First-principles data

## CdI2-type HfS2, +1.5% equibiaxial strain in (0001)
r²SCAN+D3(BJ) results
relative change in the (0001) interplanar spacing: -0.655 %

## Mo2 Ti3 (R-3m), -1% equibiaxial strain in (0001)
r²SCAN results
relative change in the (0001) interplanar spacing: 0.833 %

## Al3 As2 In2 Sb3 (R3m), -4.5% equibiaxial strain in (0001)
HSE results
relative change in the (0001) interplanar spacing: 2.583 %

## Ge1 S1 Sn1 Te1 (R3m), +2.4% equibiaxial strain in (0001)
GGA-PBEsol results
relative change in the (0001) interplanar spacing: -2.600 %

## Mg2 Pd3 Sb1 (P-3m1), +1.2% equibiaxial strain in (0001)
r²SCAN results
relative change in the (0001) interplanar spacing: -0.795 %

## Ga5Al2P3Sb4 (R3m), -1.5% biaxial strain in the (0001) plane
r²SCAN results
relative change in the (0001) interplanar spacing: 0.693 %

## Br1 F2 Rb1 (P63/mmc), +2% equibiaxial strain in (0001)
HSE results
relative change in the (0001) interplanar spacing: -1.919 %

## Cu2 Hf1 (P6/mmm), +2.25% equibiaxial strain in (0001)
r²SCAN results
relative change in the (0001) interplanar spacing: -2.645 %

## Cd1 I6 Pb2 (P-31m), -1.5% equibiaxial strain in (0001)
HSE06+D3 results
relative change in the (0001) interplanar spacing: 1.288 %

## Sc2AsTe (P63/mmc), -3% biaxial strain in the (0001) plane
r²SCAN results
relative change in the (0001) interplanar spacing: 2.330 %

## S1 Se7 Ti1 Zr3 (P3m1), -0.5% equibiaxial strain in (0001)
HSE06+D3 results
relative change in the (0001) interplanar spacing: 0.149 %

## As2 Cr1 Hf1 (P-3m1), +2% equibiaxial strain in (0001)
r²SCAN results
relative change in the (0001) interplanar spacing: -1.468 %